Formula	System	Method	Lowest Wiberg bond order from Mo to Cl	Highest Wiberg bond order from Mo to Cl	Wiberg bond order from Mo to oxo	Lowest Wiberg bond order from Mo to hydroxide	Highest Wiberg bond order from Mo to hydroxide	Wiberg bond order from Mo to water
aqueous [MoOCl2(OH)2(H2O)]⁻ ion	distorted octahedral, S = 1/2	ωB97M-V/SMD//B3LYP-D4 with no outer waters	0.53	0.54	1.88	0.70	0.72	0.14